Simulation summary

crystal & system & functional & remark & O 1s binding energy shift in the initial-state approximation, relative to the O mean in the pristine film [eV] & initial-state O 1s core-level binding energy shift relative to the same atom in the defect-free structure [eV] \\
\hline
amorphous multicomponent oxide with In, Ga and Zn cations in a mole ratio of 4:2:3 & O atom (bonded to 4 In; 3.04 Å from the defect) at an O vacancy holding one H (charge -1; as H on metal; the missing O was bonded to 1 In, 1 Ga and 1 Zn; nearest metals Ga at 1.4 Å, In at 1.8 Å, Zn at 2.2 Å, In at 3.2 Å and Zn at 3.3 Å) & r²SCAN & not checked against measurements; a learned potential made the glass; it may ionize in a larger cell; metals trap two of the electrons, and in HSE06 such forms are almost never as stable as charge +1; without the cell's charged background, about 0.2 eV higher per unit of positive charge; with the core hole its sign may differ & -0.53 & 0.03 \\
amorphous InGaZnO4 & O atom (bonded to 2 In and 2 Zn; 3.48 Å from the defect) at an O vacancy (charge +2; the missing O was bonded to 2 In, 1 Ga and 1 Zn; nearest metals In at 2.3 Å, In at 2.3 Å, Zn at 2.5 Å, Ga at 2.9 Å and Ga at 3.2 Å) & r²SCAN & not checked against measurements; a learned potential made the glass; without the cell's charged background, about 0.2 eV higher per unit of positive charge; with the core hole its sign may differ & -0.36 & 0.07 \\
amorphous multicomponent oxide with In, Ga and Zn cations in a mole ratio of 1:3:2 & O atom (bonded to 1 In, 1 Ga and 2 Zn; 3.61 Å from the defect) at an O vacancy holding two H (charge 0; as two H on metals; the missing O was bonded to 1 Ga and 3 Zn; nearest metals Ga at 1.8 Å, Zn at 2.0 Å, Zn at 2.2 Å, Zn at 2.2 Å and Ga at 3.0 Å) & r²SCAN & not checked against measurements; a learned potential made the glass; with the core hole its sign may differ & 0.05 & 0.13 \\
amorphous In-Ga oxide (In:Ga = 2:1) & O atom (bonded to 1 In and 2 Ga; 2.73 Å from the defect) at an O vacancy holding one H (charge +1; as H on metal; the missing O was bonded to 1 In and 2 Ga; nearest metals Ga at 2.1 Å, Ga at 2.5 Å, In at 3.1 Å, Ga at 3.2 Å and Ga at 3.6 Å) & r²SCAN & not checked against measurements; a learned potential made the glass; without the cell's charged background, about 0.2 eV higher per unit of positive charge; with the core hole its sign may differ & 0.32 & 0.25 \\